DFT results

Formula; Space group; Functional; Bulk elastic modulus [GPa]
BaNi3(CO3)4; R32; r2SCAN+U; 116
Ca₂Rh₂Zn₃; C2/m, #12; DFT (r2SCAN); 65
LiEu₂(CN₂)Br₃; Fd3̄m, #227; DFT (r2SCAN); 42
HgCd₄S₅; R3m, #160; r2SCAN+rVV10; 63
BeCN₂; Cm, #8; r2SCAN+rVV10; 120
MgFeInO₄; Imma, #74; r2SCAN+U; 169
La₃Ag₃Bi₄; I4̄3d, #220; r2SCAN+rVV10; 66
Cs₂Li₃I₅; C2/m, #12; r2SCAN+rVV10; 14
FeCoP₂; Pmn2₁, #31; DFT (r2SCAN); 217
PtCuAgAu; P4mm, #99; DFT (r2SCAN); 163
WRu₃; P6̄m2, #187; DFT (r2SCAN); 328
YSc₂MgZn₄; R3̄m, #166; DFT (r2SCAN); 70
BaPt2P3; P21/c; DFT (r2SCAN); 96
VGe2; P6222; DFT (r2SCAN); 145
Fe3V2W(PO4)6; R3; r2SCAN+U; 142
Ni₂SnBi; Pmmn, #59; DFT (r2SCAN); 113
Ca₃La₃(BO₃)₅; P6₃mc, #186; DFT (r2SCAN); 121
CaBi; P6₃/mmc, #194; r2SCAN+rVV10; 38
Sr₄Hf₃TiO₁₂; P1̄, #2; DFT (r2SCAN); 170
V₅Ru₆Ge; P2/m, #10; DFT (r2SCAN); 259
TiCoIn; P-62m; DFT (r2SCAN); 131
CaY3Mg4; P4/mmm; DFT (r2SCAN); 40
Y2CrC2; C2/m; DFT (r2SCAN); 110
YCu₂GaAl; P4/nmm, #129; DFT (r2SCAN); 105
U4PdGa12; Im-3m; DFT (r2SCAN); 96
Y₄CoPt₃; Pmm2, #25; DFT (r2SCAN); 94
Ba₄Ge₅Si₂; P2/m, #10; DFT (r2SCAN); 44
Cd(H2PO4)2·2H2O; P21/c; r2SCAN+rVV10; 45
HoFeGe2; P21/m; DFT (r2SCAN); 95
Y₂Pt₃AlSi₄; P4̄m2, #115; DFT (r2SCAN); 151
La₂GaN₃; C2/c, #15; DFT (r2SCAN); 132
Rb₂MnO₄; Pnma, #62; r2SCAN+U; 28